First-principles data

We ran r2SCAN+D3(BJ)-ATM on La<sub>6</sub>Ga<sub>2</sub>NO in #225 and found that its DOS near E<sub>F</sub> (about ±0.4 eV) is 0.535 states/eV per atom.
When SnGe<sub>2</sub>SiSe<sub>7</sub>S in #1 is calculated with revPBE0, the energy of mixing ΔE<sub>mix</sub> (reference states: SnGe<sub>2</sub>SiSe<sub>8</sub> and SnGe<sub>2</sub>SiS<sub>8</sub>, both in space group P2) is -2.093 meV atom⁻¹.
When Cl<sub>F</sub> (4-fold site) in NaF<sub>3</sub> in #166 (on 1 of 24 sublattice sites) is calculated with TM (remark: doubtful: it includes the strain energy of another functional's geometry), the ΔE<sub>sub</sub> is 0.7 eV.
We ran rev-vdW-DF2 on Hf<sub>3</sub>ZrSn<sub>2</sub>S<sub>4</sub>Se<sub>8</sub> in #8 and found that its heat of formation is -1.1 eV per atom.